[r²SCAN] ThTcGaH₂ [P6₃/mmc]: density = 9.54 g/cm³, cohesive energy = 4.39 eV/atom, states at Fermi level = 0.72 per eV per atom
[r²SCAN] Mg5Zn3O8 [I4/mmm]: density = 4.89 g/cm³, energy above competing phases = 35 meV/atom, cohesive energy = 4.67 eV/atom
[r²SCAN] Sr₂MgGeO₅ [Ima2]: density = 4.64 g/cm³, energy above competing phases = 142 meV/atom, cohesive energy = 5.25 eV/atom
[r²SCAN] ScGa₃Al₂ [P3̄m1]: density = 5.04 g/cm³, cohesive energy = 3.57 eV/atom, states at Fermi level = 0.50 per eV per atom
[r2SCAN+rVV10] AgW2S4I [P2/c]: density = 6.86 g/cm³, energy above competing phases = 18 meV/atom, cohesive energy = 4.95 eV/atom
[r2SCAN+D4] BC₇ [P6₃/mmc]: density = 2.25 g/cm³, energy above competing phases = 175 meV/atom, states at Fermi level = 0.11 per eV per atom
[r2SCAN0] Cs₁₅Ca₁₆PdI₁₆Br₃₂ [Cm]: density = 3.88 g/cm³, energy above competing phases = 21 meV/atom
[r2SCAN+rVV10] LiMgCd₂BeInS₆ [P2/m]: density = 3.58 g/cm³, energy above competing phases = 116 meV/atom, cohesive energy = 3.60 eV/atom
[r²SCAN] Ca₂MgSc₂HfO₈ [P2₁/c]: density = 5.10 g/cm³, energy above competing phases = 32 meV/atom, cohesive energy = 6.62 eV/atom
[r²SCAN] YZrSiAsS₂ [P4/nmm]: density = 5.10 g/cm³, energy above competing phases = 56 meV/atom, cohesive energy = 5.41 eV/atom, states at Fermi level = 0.12 per eV per atom
[r²SCAN] La₈Pt₈H [Cmm2], NSP calculation: density = 10.93 g/cm³, cohesive energy = 5.87 eV/atom, states at Fermi level = 0.654 per eV per atom
[r²SCAN] AlTi₃₃N₃₆ [P4mm]: density = 5.03 g/cm³, energy above competing phases = 75 meV/atom, cohesive energy = 6.55 eV/atom, states at Fermi level = 0.40 per eV per atom
[r²SCAN] Gd₃BiO₆ [P3̄m1]: density = 8.90 g/cm³, energy above competing phases = 71 meV/atom, cohesive energy = 6.20 eV/atom
[r²SCAN] SrMg₂As₂ [P6₃/mmc]: density = 3.77 g/cm³, energy above competing phases = 37 meV/atom, cohesive energy = 3.31 eV/atom
[GGA-PBEsol] KSc₃Zr₂Os₂Ir₂Au₂ [P4/mmm]: density = 11.29 g/cm³, energy above competing phases = 92 meV/atom, states at Fermi level = 0.46 per eV per atom
[r²SCAN] Dy3RuGa3 [C2/m]: density = 8.73 g/cm³, energy above competing phases = 15 meV/atom, states at Fermi level = 0.68 per eV per atom
[r2SCAN+rVV10] ordered Hg₀.₇₅Cd₀.₂₅Se [Pmn2₁]: density = 7.40 g/cm³, energy above competing phases = 25 meV/atom, cohesive energy = 2.14 eV/atom
[r²SCAN] Nb₂Be₁₇ [P6₃/mmc]: density = 3.35 g/cm³, energy above competing phases = -31 meV/atom, cohesive energy = 4.29 eV/atom, states at Fermi level = 0.21 per eV per atom; vs observed: Nb2Be17 (hexagonal, R-3m): density = 3.28 g/cm³ (theoretical density)
[r2SCAN+rVV10] Ta₉W [Cmmm]: density = 16.69 g/cm³, energy above competing phases = 46 meV/atom, cohesive energy = 8.33 eV/atom, states at Fermi level = 0.72 per eV per atom
[r²SCAN] Y12Co35PtB24 [Cmmm]: density = 7.62 g/cm³, energy above competing phases = 45 meV/atom, cohesive energy = 5.54 eV/atom, states at Fermi level = 0.26 per eV per atom
[r2SCAN+rVV10] Cs₄KBiTaO₃ [Cmc2₁]: density = 4.40 g/cm³, energy above competing phases = 109 meV/atom, cohesive energy = 3.94 eV/atom, states at Fermi level = 0.14 per eV per atom
[r²SCAN] Be₂GaSi₂N₅ [C222₁]: density = 3.98 g/cm³, energy above competing phases = 38 meV/atom, cohesive energy = 5.57 eV/atom
[r2SCAN+U] Mg3MnO4 [Pm-3m]: density = 4.05 g/cm³, energy above competing phases = 31 meV/atom
[r²SCAN] Na₂Tl₅Ag₃Mg₂Hg₂S₁₄ [C222]: density = 5.26 g/cm³, cohesive energy = 2.93 eV/atom
[r²SCAN] CaHg₂O₂ [C2/m]: density = 8.55 g/cm³, cohesive energy = 3.25 eV/atom
[r²SCAN] TiPt₈ [I4/mmm]: density = 19.59 g/cm³, energy above competing phases = -38 meV/atom, cohesive energy = 6.06 eV/atom, states at Fermi level = 0.97 per eV per atom
[r2SCAN+rVV10] Ga3AsS3 [P2221]: density = 4.16 g/cm³, energy above competing phases = 36 meV/atom, cohesive energy = 3.73 eV/atom
[r2SCAN+U] Ni₁₅O₁₆ [I4/mmm]: density = 6.54 g/cm³, energy above competing phases = 25 meV/atom
[r2SCAN+U] CsTiO₂ [I4̄2d]: density = 4.62 g/cm³, energy above competing phases = 99 meV/atom
[r2SCAN0] ordered Mg₀.₉₃₇₅Zn₀.₀₆₂₅O [F4̄3m]: density = 3.87 g/cm³, energy above competing phases = 726 meV/atom
[optB88-vdW] Ti₆PdZn [Pm3̄]: density = 5.97 g/cm³, energy above competing phases = 5 meV/atom, states at Fermi level = 1.45 per eV per atom
[r²SCAN] Gd₁₂Mg₃Al₁₀Si₆O₄₈ [P1]: density = 5.79 g/cm³, energy above competing phases = 28 meV/atom, cohesive energy = 6.64 eV/atom